Simulation summary

Formula & System & Method & Remark & Result \\
\hline
TiN(111) with a complete NH monolayer at the would-be N positions & surface N atom (bonded to H and 3 Ti, and to Zr of the adsorbate; donating an H bond to Cl; 0.1 Å above the adsorbate-free surface's top heavy atom; one of 3 alike) beside intact adsorbed ZrCl4, coverage 1.08 × 10¹⁴ cm⁻² & r²SCAN ΔSCF on r²SCAN+rVV10 geometries & its lab check passed, but had no case like this; an idealized termination & E_B(N 1s) (E_F = 0, calibrated to one experimental line) 396.85 eV; nitrogen 1s core-electron binding energy shift (ΔCEBE) from the same level in the substrate -0.37 eV; initial-state component of the N 1s binding energy shift with respect to the substrate line -0.85 eV; screening component of the substrate-referenced nitrogen 1s binding-energy shift 0.48 eV \\
clean Si(100)-p(2×2) with buckled dimers & N atom (bonded to 2 C and Hf; one of 2 alike) of intact adsorbed Hf(NEtMe)4, coverage 0.42 × 10¹⁴ cm⁻² & HSE06 ΔSCF on r²SCAN+rVV10 geometries & its lab check passed, but had no case like this & N 1s core-level binding energy (CLBE, from the surface's pre-adsorption vacuum level, aligned to one measured peak) 402.97 eV \\
hydroxyl-covered hexagonal La2O3(0001) bearing 10.0 OH groups per square nanometer & N atom (in C7H12HfNO; bonded to 2 C and Hf, and to La of the surface) of the adsorbed product of the step O-Hf(C5H5)(NMe2)2* + H2O → O-Hf(C5H5)(NMe2)(OH)* + HNMe2 (earlier: HfCp(NMe2)3 binds at O-H and loses NMe2 as HNMe2), coverage 0.83 × 10¹⁴ cm⁻² & HSE06 ΔSCF on r²SCAN+rVV10 geometries & its lab check passed, but had no case like this; one of several forms of this termination; the surface is metastable, as it has a lower form; the product may have lower forms; a little less sure, as it converged slowly & N 1s core-level binding energy (CLBE, from the surface's pre-adsorption vacuum level, aligned to one measured peak) 401.34 eV \\
am-HfO2 with a surface OH concentration of 6.7 per nm² & N atom (in C8H24N4Ta; bonded to 2 C and Ta; one of 3 alike) of the adsorbed product of the step O-H* + Ta(NMe2)5 → O-Ta(NMe2)4* + HNMe2, coverage 0.84 × 10¹⁴ cm⁻² & r²SCAN ΔSCF on r²SCAN+rVV10 geometries & its lab check passed, but had no case like this; one small patch, and a learned potential made the glass; the product may have lower forms & N 1s core-level binding energy (CLBE, from the surface's pre-adsorption vacuum level, aligned to one measured peak) 402.75 eV \\
bare β-Si3N4(0001) & surface N atom (bonded to 2 Si, and to Ta of the adsorbate; 0.2 Å below the adsorbate-free surface's top heavy atom) beside intact adsorbed TaCl5, coverage 0.67 per nm² & HSE06 ΔSCF on r²SCAN+rVV10 geometries & its lab check passed, but had no case like this; the surface is metastable, as it has a lower form; partly dissociated, with a bond stretched by over 18%; less sure, as electrons probably drifted into a level that the hole pulls down & N 1s core-level binding energy (CLBE, from the surface's pre-adsorption vacuum level, aligned to one measured peak) 403.68 eV; nitrogen 1s core-electron binding energy shift (ΔCEBE) from the same level in the substrate 1.02 eV \\
hydroxylated m-ZrO2(-111) slab with 4.5 bridge-bonded OH per nm² of surface & N atom (in C4H13HfN2O; bonded to 2 C and Hf, and to Zr of the surface) of the adsorbed product of the step O-Hf(NMe2)3* + H2O → O-Hf(NMe2)2(OH)* + HNMe2 (earlier: Hf(NMe2)4 binds at O-H and loses NMe2 as HNMe2), coverage 0.75 × 10¹⁴ cm⁻² & PBEsol ΔSCF on r²SCAN+rVV10 geometries & its lab check passed, but had no case like this; the product may have lower forms & N 1s core-level binding energy (CLBE, from the surface's pre-adsorption vacuum level, aligned to one measured peak) 402.83 eV \\
α-Al2O3 (0001) (hydroxylated, bridging OH: 15.3 nm⁻²) & N atom (bonded to 3 C and Al) of intact adsorbed AlH3(NEtMe2), coverage 0.73 × 10¹⁴ cm⁻² & HSE06 ΔSCF on r²SCAN+rVV10 geometries & its lab check passed, but had no case like this & N 1s core-level binding energy (CLBE, from the surface's pre-adsorption vacuum level, aligned to one measured peak) 404.76 eV \\
am-Ta2O5 with a surface OH concentration of 4.7 per nm² & N atom (bonded to 2 C, and to Ta of the surface) of intact adsorbed pyridine, coverage 0.79 × 10¹⁴ cm⁻² & r²SCAN ΔSCF on r²SCAN+rVV10 geometries & its lab check passed, but had no case like this; one small patch, and a learned potential made the glass; the surface is metastable, as it has a lower form & N 1s core-level binding energy (CLBE, from the surface's pre-adsorption vacuum level, aligned to one measured peak) 404.38 eV \\
adsorbate-free cubic-phase TaN(100) with structural distortion & surface N atom (bonded to 5 Ta, and to Si of the adsorbate; 0.6 Å below the adsorbate-free surface's top heavy atom) beside intact adsorbed SiH2(NEt2)2, coverage 0.65 × 10¹⁴ cm⁻² & RPBE ΔSCF on r²SCAN+rVV10 geometries & its lab check passed, but had no case like this; the thin slab distorts; the surface is metastable, as it has a lower form; the slab is probably too thin, so it may be 0.4 eV off & E_B(N 1s) (E_F = 0, calibrated to one experimental line) 397.98 eV; nitrogen 1s core-electron binding energy shift (ΔCEBE) from the same level in the substrate -0.47 eV \\
F-terminated amorphous SiO2 (4.1 F nm⁻²) & N atom (in C8H24MoN4; bonded to 2 C and Mo, and to Si of the surface) of reacted Mo(NMe2)4 (inserted into a surface Si-O bond), coverage 0.69 × 10¹⁴ cm⁻² & r²SCAN ΔSCF on r²SCAN+rVV10 geometries & its lab check passed, but had no case like this; one small patch, and a learned potential made the glass; the surface is metastable, as it has a lower form; other products may be lower & N 1s core-level binding energy (CLBE, from the surface's pre-adsorption vacuum level, aligned to one measured peak) 405.03 eV \\
(2×2)-O/Ru(0001) (0.25 ML, hcp hollow) & N atom (bonded to 2 C and Hf; N-C 1.45 to 1.46 Å, N-Hf 2.06 Å) of intact adsorbed Hf(NEt2)4, coverage 0.57 × 10¹⁴ cm⁻² & r²SCAN ΔSCF on r²SCAN+rVV10 geometries & its lab check passed, but had no case like this; a charge-transfer final state, so the main line may lie higher & E_B(N 1s) (E_F = 0, calibrated to one experimental line) 397.05 eV \\